compound	symmetry	method	mixing enthalpy with respect to P-4 Ga₂VPO₈ and P-4 Ga₂NbPO₈ [meV/atom]
Ga4NbVP2O16	I-4	DFT-r2SCAN	-0.116